Calculated properties

EAM (force field) run on Zr3Au (P4/mmm), (110) surface, 6.8 Å film finished: surface energy = 1.3 J/m²
mBEEF run on NaBGeO4 (I-4), (100) surface, 4.8 Å film (remark: doubtful: it includes the strain energy of another functional's geometry) finished: surface energy = 0.5 J/m²
r2SCAN meta-GGA run on KAsSeO6 (11-20) (P312, #149), 7.3-Å-thick slab finished: surface energy = 0.6 J/m²
HISS run on Ba2OHI (C2/m), (100) surface, 6.1 Å film (remark: doubtful: it includes the strain energy of another functional's geometry) finished: surface energy = 0.3 J/m²
GGA-PBEsol run on HfTi3C2N2 (11-20) (R3m, #160), 4.6-Å-thick slab finished: surface energy = 3.5 J/m²
MACE-MPA-0 (machine-learned potential) run on zirconium germanate (ZrGeO4) (P2_1/c, #14), (0 1 0) facet, 9.3-Å-thick slab finished: surface energy = 0.9 J/m²
r2SCAN meta-GGA run on Cs3VO2S2 (1 0 0) (Imm2, #44), 16.3-Å-thick slab (remark: doubtful: the cells may differ in a second way, such as a distortion that only some of them made, so their differences needn't come from the stated change) finished: surface energy = 0.0 J/m²
GGA-PBEsol run on Mg2Y2Cu (1 0 0) (Ibam, #72), 12.7-Å-thick slab finished: surface energy = 1.2 J/m²
HSE06 hybrid DFT run on InAl2P2Sb (0 1 0) (Imm2, #44), 12.4-Å-thick slab finished: surface energy = 0.7 J/m²
r2SCAN meta-GGA run on CrAsTe (0 0 1) (P2_13, #198), 9.4-Å-thick slab (remark: doubtful: it includes the strain energy of another functional's geometry) finished: surface energy = 0.7 J/m²
r2SCAN meta-GGA run on Cu2CdSiS2Te2 (1 1 0) (Fmm2, #42), 8.6-Å-thick slab finished: surface energy = 0.5 J/m²
r2SCAN meta-GGA run on TiNi2Al5 (1 0 0) (I4/mmm, #139), 3.9-Å-thick slab finished: surface energy = 2.0 J/m²
HSEsol run on EuRh2Ge2 (1 0 0) (I4/mmm, #139), 8.2-Å-thick slab (remark: doubtful: it includes the strain energy of another functional's geometry) finished: surface energy = 1.6 J/m²
GGA-PBEsol run on Zr5Se4 (1 1 0) (I4/m, #87), 7.3-Å-thick slab finished: surface energy = 0.6 J/m²
GGA-PBEsol run on AuAgSn2 (0 1 0) (P2_1/m, #11), 6.5-Å-thick slab finished: surface energy = 0.7 J/m²
r2SCAN meta-GGA run on ZrRh3Ge2 (10-10) (P6_3/mmc, #194), 11.0-Å-thick slab finished: surface energy = 1.9 J/m²
r2SCAN meta-GGA run on SrMgPdGe2 (1 0 0) (I-4m2, #119), 8.6-Å-thick slab finished: surface energy = 1.0 J/m²
HISS run on WCrB2 (1 1 0) (I4_1md, #109), 6.4-Å-thick slab (remark: doubtful: it includes the strain energy of another functional's geometry) finished: surface energy = 3.0 J/m²
DFT-LDA run on InAl2Sb3 (0 1 0) (Imm2, #44), 6.7-Å-thick slab (remark: doubtful: it includes the strain energy of another functional's geometry) finished: surface energy = 0.7 J/m²
r2SCAN meta-GGA run on Au3Sb2 (0 1 0) (Ibam, #72), 22.7-Å-thick slab finished: surface energy = 0.4 J/m²
r2SCAN+SOC run on CaMgPd (Pnma), (010) surface, 8.6 Å film (remark: doubtful: it includes the strain energy of another functional's geometry) finished: surface energy = 0.9 J/m²
HSE12s run on Y2IrNi (0 1 0) (Amm2, #38), 5.8-Å-thick slab (remark: doubtful: it includes the strain energy of another functional's geometry) finished: surface energy = 1.5 J/m²
r2SCAN+SOC run on Ta2MoN3 (P-62m), (10-11) surface, 9.7 Å film finished: surface energy = 2.1 J/m²
MACE-MPA-0 (machine-learned potential) run on Sc3PtGa2Al3 (10-10) (P-62m, #189), 17.3-Å-thick slab finished: surface energy = 1.4 J/m²
r2SCAN meta-GGA run on Ta4Nb3 (0001) (R-3m, #166), 6.6-Å-thick slab finished: surface energy = 2.9 J/m²
PET-OMat-S (machine-learned potential) run on SrNiCu2 (R-3m), (10-10) surface, 3.6 Å film finished: surface energy = 1.2 J/m²
r2SCAN meta-GGA run on Ta8Zn (1 0 0) (I4/mmm, #139), 9.6-Å-thick slab finished: surface energy = 3.0 J/m²
HISS run on IrNi3 (1 1 0) (P4/mmm, #123), 9.2-Å-thick slab (remark: doubtful: it includes the strain energy of another functional's geometry) finished: surface energy = 1.0 J/m²
GGA-PBEsol run on Ca4FeO5 (0 0 1) (I4/m, #87), 9.4-Å-thick slab finished: surface energy = 0.7 J/m²
GGA-PBEsol run on NaLi2LaP2 (11-20) (P-3m1, #164), 10.7-Å-thick slab finished: surface energy = 1.0 J/m²
r2SCAN+SOC run on Sc2PtSn (0 1 0) (P2_1/m, #11), 8.8-Å-thick slab (remark: doubtful: it includes the strain energy of another functional's geometry) finished: surface energy = 1.4 J/m²
GGA-PBEsol run on uranium borocarbide (UBC) (Cmcm, #63), (1 0 0) facet, 7.2-Å-thick slab finished: surface energy = 3.0 J/m²